Computed values

Compound & Space group & Theory & Formation enthalpy [eV/atom] \\
\hline
lithium calcium arsenide LiCaAs & P63/mmc, hexagonal & r2SCAN+rVV10 & -1.21 \\
Ge5O(AsO4)6 & R-3, rhombohedral & r2SCAN+rVV10 & -1.50 \\
FrRb11(OCN)12 & C2, monoclinic & r2SCANh & -1.07 \\
Ba3SrZr4O11Te & P4/nmm, tetragonal & r²SCAN & -3.40 \\
Cu2CdGeTeS3 & Cm, monoclinic & r²SCAN & -0.42 \\
Co-Pt-Zn compound CoPt2Zn & I4/mmm, tetragonal & r²SCAN & -0.36 \\
Bi2HgO4 & C2/m & r2SCAN+rVV10 & -1.08 \\
K3La2V3O12 & C2/c & r²SCAN & -2.94 \\
Ag2BiCuAl4O12 & Immm, orthorhombic & r²SCAN & -1.91 \\
V-Fe-Ru-Al compound VFeRuAl & P4/nmm, tetragonal & r²SCAN & -0.46 \\
Li2Cu2Mg2PH4Br9 & P1, triclinic & r²SCAN & -0.96 \\
gold tantalum nitride Au2Ta12N11 & R-3m, rhombohedral & r²SCAN & -1.17 \\
thallium strontium oxide TlSrO2 & R-3m, rhombohedral & r²SCAN & -1.71 \\
Mo3SClF23 & P1, triclinic & optB86b-vdW & -2.33 \\
Sr3MgCdSb2Te2 & P2/m, monoclinic & r2SCAN+rVV10 & -1.34 \\
calcium zirconium antimonide CaZrSb2 & P-3m1, trigonal & r²SCAN & -0.97 \\